Computed values

r2SCAN+rVV10 gives the band of the antisymmetric Si-C stretch of CH3 bonded to Si (mixed with the motion of the slab's own bonds; rock of CH3 bonded to Si; 2 modes per cell) at the reacting site before the step O-SiMe3* + ZrCl4 → O-ZrCl3* + SiMe3Cl (earlier: SiMe3(NMe2) binds at O-H and loses NMe2 as HNMe2) on OH-terminated α-cristobalite SiO2(101) with 4.9 single Si-OH groups per nm² (1.6 nm² supercell) a d_avg of the bonds involved in the stretching mode of 1.859 Å and a Cartesian spring constant between the bonded atoms along the internuclear axis of 15.3 eV/Å².